DFT results

Within hybrid DFT (HSE06), the As_O defect in spinel Mg₂VO₄ (1/16 substitution) (remark: doubtful: it includes the strain energy of another functional's geometry) is found to have a substitution energy E_sub of 7.2 eV. Within DFT-LDA, Mo₃VS₆Se₂ (space group Cm) is found to have an average DOS within approximately ±0.4 eV of the Fermi level of 0.353 states/eV per atom. Within DFT (PBEsol), Ag₃InTiSe₄ (space group P4̄3m) is found to have a V/N of 27 Å³ per atom. HfW2MoSi7As (space group Amm2) (middle pair) was studied in r2SCAN-L (remark: doubtful: it includes the strain energy of another functional's geometry), where its pair interaction energy E_int (negative values indicate attraction) equals 0.035 eV. Within MACE-MPA-0 (machine-learned potential), Fe₃Co₆Ni₂Pd₄ (space group Cm) is found to have a polycrystalline shear modulus in the Voigt-Reuss-Hill approximation of 72.26 GPa, a modulus of elasticity (Hill average) of 190.1 GPa, a highest zone-center phonon frequency of the computed cell of 230.3 cm⁻¹, a polycrystalline Poisson's ratio ν (Hill average) of 0.316, a polycrystalline P-wave velocity of 5.353 km/s and a polycrystalline transverse sound velocity of 2.779 km/s. Al₂TeSe₄ (space group I4/m) was studied in PBEsol+D3(BJ) (remark: doubtful), where its electron effective mass equals 0.23 m_0. Within DFT (PBEsol), Bi substituting for Sr in Sr2CuO3 (space group Immm) (1 in 10) is found to have an average DOS within approximately ±0.4 eV of the Fermi level of 0.175 states/eV per atom. A slab model of the (110) surface of Ti₂TaBi (approximately 12 Å thick, with Sb on the outermost Bi sites) was studied in SOGGA, where its average DOS within approximately ±0.2 eV of the Fermi level equals 0.868 states/eV per atom. Na₄InBr₅ (space group I4/m) was studied in SevenNet-l3i5 (machine-learned potential), where its elastic stiffness coefficient c44 equals 6.33 GPa, its polycrystalline Poisson's ratio ν (Hill average) equals 0.295, its polycrystalline P-wave velocity equals 2.889 km/s, its polycrystalline transverse sound velocity equals 1.556 km/s and its Debye temperature derived from elastic moduli equals 166.5 K. a (010)-oriented SrTaF₇ surface (space group P2₁/m) (3.6 Å thick film) was studied in DFT (PBEsol), where its CBM depth below vacuum equals 2.7 eV. Zr₅Ge₃O (space group P3̄1m) was studied in DFT-LDA, where its average DOS within approximately ±0.4 eV of the Fermi level equals 0.448 states/eV per atom. Within DFT (r2SCAN), Cd substituting for Mg in half-Heusler MgNiSb (space group F-43m) (6.25% Cd) (remark: doubtful: the k-mesh, or the interpolation on it, may be too coarse) is found to have an a-axis lattice constant of 6.043 Å, an avg. dopant–NN distance (4 neighbors) of 2.618 Å and a change in average atomic volume of 0.490 %. Within PET-MAD-S 1.6 (machine-learned potential), the neutral V_Pd defect in Y₂Pt₂Pd₄B (space group I4/mmm) (36-site supercell, all Δμ = 0 relative to the elemental phases) is found to have an E_f of 1.5 eV. Within DFT (r2SCAN), a (010)-oriented Y₂PdCuAl₄ surface (space group Amm2) (8.5 Å thick film) is found to have an E_surf of 1.6 J/m². Within DFT (PBEsol), a (112̄0)-oriented VO surface (space group R3̄m) (7.9 Å thick film) is found to have a net spin moment of 0.3 μB/atom. Sr₅Au₂O₈ (space group I4/mmm) was studied in hybrid DFT (HSE06), where its calculated band gap equals 3.0 eV. Within vdW-DF-C09, Ta2W4Mo (space group Cm) (remark: doubtful: it includes the strain energy of another functional's geometry) is found to have a ΔE_f of -0.1 eV/atom. Within DFT-LDA, the B_C defect in a sheet of Sc₄C₂F₃ (1/8 substitution) (remark: doubtful) is found to have a work function of 4.4 eV. a (100)-oriented NbNiSi₂ surface (space group P4/nmm) (8.9 Å thick film) was studied in TM, where its work function equals 4.6 eV. a (010)-oriented In₂AlP₃ surface (space group Cm) (6.1 Å thick film) was studied in HSE12, where its ionization energy equals 6.0 eV. A slab model of the (001) surface of AgSnMnTe₃ (thickness ≈ 9 Å, indices referred to the ordered cell, S substituted for the outermost Te) was studied in DFT (r2SCAN), where its work function equals 5.2 eV. a (112̄0)-oriented Ga₄AlP₃As₂ surface (space group R3m) (5.9 Å thick film) was studied in optB88-vdW, where its ionization energy equals 5.5 eV. Within hybrid DFT (HSE06), a (010)-oriented Cs₂SrPb₂Se₄ surface (space group C2/m) (8.6 Å thick film) is found to have an ionization energy of 4.7 eV. Within hybrid DFT (HSE06), a (101̄0)-oriented ScGaN₂ surface (space group R3̄m) (5.4 Å thick film) is found to have an E_surf of 1.5 J/m². Within MACE-MPA-0 (machine-learned potential), Rb4RhO4 (space group C2/m) is found to have a polycrystalline shear modulus in the Voigt-Reuss-Hill approximation of 13.01 GPa, a modulus of elasticity (Hill average) of 33.57 GPa, a highest zone-center phonon frequency of the computed cell of 605.9 cm⁻¹, a polycrystalline Poisson's ratio ν (Hill average) of 0.291, a polycrystalline P-wave velocity of 3.242 km/s and a polycrystalline transverse sound velocity of 1.761 km/s. A neutral V vacancy in VMo2CrO6 (space group R3) (40-atom cell) was studied in r2SCAN-L (remark: doubtful), where its calculated occupied-unoccupied gap equals 0.000 eV. Within DFT (PBEsol), Hf₂ZrTi₅N₈ (space group R3m) is found to have an average DOS within approximately ±0.4 eV of the Fermi level of 0.378 states/eV per atom. Within DFT (r2SCAN), a slab model of the (010) surface of Li₂TlCl₃ (thickness ≈ 8 Å, indices referred to the ordered cell, Rb substituted for the outermost Tl) is found to have a calculated E_g^dir of 4.859 eV. MnHfSb₂ (space group P3̄m1) was studied in PET-OMat-S (machine-learned potential) (remark: without LO-TO splitting), where its maximum zone-center phonon frequency (no LO-TO splitting) equals 207 cm⁻¹. a (101̄0)-oriented Ti₆CuTe₂ surface (space group P6̄2m) (6.1 Å thick film) was studied in hybrid DFT (HSE06), where its work function equals 3.7 eV. Within MS2, the neutral N_C defect (site 3 of 3) in Nb₆C₅N (space group P3̄1m) (36-site supercell, all Δμ = 0 relative to the elemental phases) (remark: doubtful: it includes the strain energy of another functional's geometry) is found to have an E_f of -1.6 eV. TiCu₆GeSe₈ (space group I4̄m2) was studied in hybrid DFT (HSE06), where its average DOS within approximately ±0.4 eV of the Fermi level equals 0.471 states/eV per atom.